Computed values

## InGa2AlP4 (Cm), (010) surface, 5.9 Å film
DFT-PBEsol results
E_vac − E_CBM: 4.5 eV

## lithium metaborate (010) (P2_1/c), t_film = 8.7 Å
DFT-PBEsol results
E_vac − E_CBM: 1.1 eV

## In2NP (11-20) (P3m1), t_film = 9.7 Å
DFT-PBEsol results
E_vac − E_CBM: 4.8 eV

## Sc5AlN6 (100) (C2/m), t_film = 6.7 Å
DFT-PBE results
E_vac − E_CBM: 2.8 eV